Calculated properties

formula, space group, system, theory, remark, result
TaSe₂, "P6̄m2, no. 187", +5.4% shear strain between [1-100] and [0001], r2SCAN+D3(BJ), -, N(E) within ~0.4 eV of EF 0.637 states/eV per atom; energy difference ΔE with respect to the unstrained lattice 0.454 meV/atom; shear stress component -0.291 GPa
MgPd2O3, C2/m, -, GAM, -, N(E) within ~0.4 eV of EF 0.370 states/eV per atom
Fe3CoPt4Ni4, Pmm2, -, GGA-PBEsol, -, N(E) within ~0.4 eV of EF 0.913 states/eV per atom; spin polarization near the Fermi level -51.06 %; highest spin moment of any atom 2.973 Bohr magnetons
La₂Co₂PbGe₃Si₂, "Cm, no. 8", -, GGA-PBEsol, -, N(E) within ~0.4 eV of EF 0.382 states/eV per atom; ΔE vs. C2 order -1.447 meV/atom
CuIn₆Sb₂, "P6̄2m, no. 189", P-62m order with 50% unlike pairs, GGA-PBEsol, -, N(E) within ~0.4 eV of EF 0.435 states/eV per atom
UPdSb₂, "P4/nmm, no. 129", -, PBEsol+D3(BJ), -, N(E) within ~0.4 eV of EF 1.695 states/eV per atom; highest spin moment of any atom 1.667 Bohr magnetons
Au₆GeSO₈, "I4₁/amd, no. 141", on the lattice of Ag6GeSO8, r²SCAN, -, N(E) within ~0.4 eV of EF 0.281 states/eV per atom
WTiSn₂S₈, "C2/m, no. 12", -, WC, -, N(E) within ~0.4 eV of EF 0.427 states/eV per atom
HfVSe₄, "P2₁/m, no. 11", spins ferromagnetic, LDA, -, N(E) within ~0.4 eV of EF 0.494 states/eV per atom; spin polarization near the Fermi level 43.51 %; highest spin moment of any atom 1.144 Bohr magnetons
Hf₄AlC₃, "P6₃/mmc, no. 194", -, r²SCAN, -, N(E) within ~0.4 eV of EF 0.208 states/eV per atom
HfC₁₂, "Fm3̄m, no. 225", on the lattice of HfB12, r²SCAN, -, N(E) within ~0.4 eV of EF 0.391 states/eV per atom
ZrIrCuAl, "P4/nmm, no. 129", -, r²SCAN, -, N(E) within ~0.4 eV of EF 0.433 states/eV per atom; ΔE vs. F4̄3m order 75.01 meV/atom
FeNi2Se4, C2/m, spins 120° spiral, BLYP, -, N(E) within ~0.4 eV of EF 0.782 states/eV per atom; highest spin moment of any atom 1.085 Bohr magnetons
PdCu4, P42/m, -, GGA-PBEsol, -, N(E) within ~0.4 eV of EF 0.323 states/eV per atom
Sn₈GePb₇, "P4̄, no. 81", at 1 GPa, r²SCAN, -, N(E) within ~0.4 eV of EF 0.155 states/eV per atom
CrTaN₂, "Cm, no. 8", -, r²SCAN, -, N(E) within ~0.4 eV of EF 0.119 states/eV per atom; highest spin moment of any atom 2.660 Bohr magnetons
CdGeAs₂, "Ama2, no. 40", -, GGA-PBEsol, -, N(E) within ~0.4 eV of EF 0.208 states/eV per atom
Zr₈In₄Cd₃Ga, "I4/mmm, no. 139", -1% uniaxial strain along [001], rMS-RPBEl, -, N(E) within ~0.4 eV of EF 0.717 states/eV per atom
HfPd, "Pmma, no. 51", on the lattice of TiPd, GGA-PBEsol, -, N(E) within ~0.4 eV of EF 0.716 states/eV per atom
ordered MoZrS₂.₅Te₁.₅, "P3m1, no. 156", on the lattice of Mo2W2S5Te3, GGA-PBEsol, -, N(E) within ~0.4 eV of EF 0.416 states/eV per atom; highest spin moment of any atom 0.000 Bohr magnetons
PtTa2O6, P42/mnm, -, WC, "doubtful: a missing or small moment may come from starting with too little spin, or none", N(E) within ~0.4 eV of EF 0.433 states/eV per atom
Ag₃AuSb₄Te₄, "P1̄, no. 2", P-1 order with 33% unlike pairs, GGA-PBEsol, -, N(E) within ~0.4 eV of EF 0.305 states/eV per atom; ΔE vs. Cm order 1.013 meV/atom
Sn₂In₂Te₅, "P3̄m1, no. 164", P-3m1 order with 0% unlike pairs, r2SCAN+rVV10, -, N(E) within ~0.4 eV of EF 0.354 states/eV per atom; total energy minus that of the P3̄m1 configuration in which 29% of pairs are unlike -3.937 meV/atom
Cr₅Al₂CN₂, "R3̄m, no. 166", spins alternating (11-20) planes, r²SCAN, -, N(E) within ~0.4 eV of EF 0.432 states/eV per atom; highest spin moment of any atom 2.459 Bohr magnetons; energy difference ΔE relative to the ferromagnetically initialised solution -100.8 meV per Cr atom
Hf₂TiO₅, "Cmc2₁, no. 36", at 6 GPa, GGA-PBEsol, doubtful: it relaxed to a cell whose proportions differ from the given one's by over 8%, N(E) within ~0.4 eV of EF 0.394 states/eV per atom; spin polarization near the Fermi level 12.16 %; highest spin moment of any atom 0.350 Bohr magnetons
Co₂Ni₃PtSi₆, "Pm, no. 6", -, r²SCAN, -, N(E) within ~0.4 eV of EF 0.255 states/eV per atom
Sc₈AsP₃Te₄, "R3̄m, no. 166", on the lattice of Sc8AsP3Se4, vdW-DF-cx, -, N(E) within ~0.4 eV of EF 0.392 states/eV per atom
Ba2LuWO6, P4/mmm, P4/mmm order with 67% unlike pairs, r²SCAN, -, N(E) within ~0.4 eV of EF 0.290 states/eV per atom; ΔE vs. Fm3̄m order 47.40 meV/atom
CsNpCuS₃, "Cmcm, no. 63", +3% uniaxial strain along [010], LDA, -, N(E) within ~0.4 eV of EF 1.055 states/eV per atom; spin polarization near the Fermi level 99.94 %; highest spin moment of any atom 2.851 Bohr magnetons; energy difference ΔE with respect to the unstrained lattice 2.959 meV/atom; longitudinal stress in uniaxial tension (+) or compression (−) 1.339 GPa
SnPtS2Te2, Imm2, -2% uniaxial strain along [010], WC, -, N(E) within ~0.4 eV of EF 0.238 states/eV per atom
Cr₂RuPt, "Pmmm, no. 47", -, GGA-PBEsol, -, N(E) within ~0.4 eV of EF 1.110 states/eV per atom
HfTaTeSSe₂, "Pm, no. 6", -, vdW-DF-cx, -, N(E) within ~0.4 eV of EF 0.453 states/eV per atom